First-principles data

SiF4 + Si2Cl6 → SiCl3SiF3 + SiCl3F (silylation, gas phase)
functional: ωB97X-D3(BJ)
bond length r(Si–F) (reactant 1, reacting bond): 1.57 angstrom
Mayer bond order (MBO) of the reactive Si–F bond in the first reactant: 1.20
Hirshfeld charge of Si in the first reactant: 0.69 e
r_Si–Si (reacting bond, reactant 2): 2.31 angstrom
Mayer bond order of the reactive silicon–silicon bond in reactant 2: 0.90
Hirshfeld charge of the reacting Si atom in the second reactant: 0.24 e

first transition state in the aqueous cleavage of the Si-F bond of Si(OH)3-F by water, 2 further explicit waters, in pure water, associative path; at this point: Si-O forms
functional: B3LYP-D4/C-PCM
Si–F distance to the leaving group: 1.645 angstrom
magnitude of the imaginary frequency ν‡: 150 cm-1
Si-O distance (forming bond): 2.257 angstrom
angle between the forming bond and the leaving-group bond: 179 degrees

first intermediate in the aqueous cleavage of the Si-F bond of Si(SiH3)3-F (a cluster model of silicon after a halogen's etch) by water, 2 further explicit waters, in pure water, associative path; at this point: adduct
functional: B3LYP-D4/C-PCM
Si–F distance to the leaving group: 1.762 angstrom
d(Si–O) of the new bond: 1.805 angstrom
new bond–leaving group bond angle: 82 degrees

vapor-phase conversion of RuH(O)F3 and SiH4 into RuH2(O)F2 and SiH3F by exchange of ligands
functional: ωB97X-D3(BJ)
Si-F distance (new bond, second product): 1.61 angstrom
Mayer bond index for the Si-F bond formed in the second product: 1.06
partial atomic charge of silicon in the second product (Hirshfeld method): 0.43 e

product-side complex on the gas-phase ligand-exchange pathway from MoF5 + SiH(CH3)3 to MoHF4 + SiF(CH3)3, doublet state
functional: ωB97X-D3(BJ)
Si–F separation for the bond created by the reaction: 1.67 angstrom
Si–F Mayer BO (bond made in the reaction): 0.78

transition state for gas-phase ligand exchange between PtF6 and SiCl4 to give PtClF5 and SiCl3F, reaction path with spin multiplicity 3, step 2 of 2
functional: ωB97X-D3(BJ)
Si–F separation for the bond created by the reaction: 1.61 angstrom
Si–F Mayer BO (bond made in the reaction): 0.99